{"formula": "β-Si3N4(0001) surface terminated with 6.0 Si-H and 6.0 NH groups per nm²", "case": "reaction BuSH → SBu* + H* (by S-H scission, opening one of the surface's Si-N bonds; BuSH = butanethiol), 10 Pa gas pressure, 1.50 nm² cell", "xc": "transition-state theory on r2SCAN+rVV10", "remark": "this method missed its lab check on sticking probabilities; a lower path may exist; with estimated vibrations", "log10(A / s⁻¹) for the reaction from the adsorbed state at 250 °C": 11.6, "decadic logarithm of the rate coefficient in s⁻¹ for reaction out of the adsorbed state at 250 °C": -7.2}
{"formula": "amorphous SiO2 surface with an OH density of 4.1 nm⁻²", "case": "reaction WF6 → WF5* + F* at a full inhibitor layer of bis(dimethylamino)dimethylsilane (bound by SiMe2(NMe2)2 + H* → SiC4H12N* + C2H7N; 2.1 per nm²), less one molecule per cell,, 10 Pa gas pressure, 1.45 nm² cell", "xc": "transition-state theory on r2SCAN+rVV10", "remark": "not checked against measurements; one patch of a glass that a learned potential made; the reference layer relaxed to a lower form; the slab has a lower form; with estimated vibrations", "log10(A / s⁻¹) for the reaction from the adsorbed state at 400 °C": 10.6, "decadic logarithm of the rate coefficient in s⁻¹ for reaction out of the adsorbed state at 400 °C": -1.4}